Calculated properties

| Compound | System | Method | Remark | Energy relative to the wurtzite phase [meV per formula unit] |
|---|---|---|---|---|
| NaCl-type Zn0.67Mg0.33O with Al on 12.5% of cation sites, compensated by 6.25% cation-site vacancies | stress-free, one quasi-random Zn23Mg16Al6O48 cell | HSE06 on r²SCAN+rVV10 geometries | the same calculation in r2SCAN+rVV10 missed its lab check | 46.3 |
| rock salt AlN with C on 2.08% of the anion sites and O on 2.08% of the anion sites | stress-free, Al48CN46O cell | DFT (PBEsol) | the same calculation in r2SCAN+rVV10 missed its lab check | 204.3 |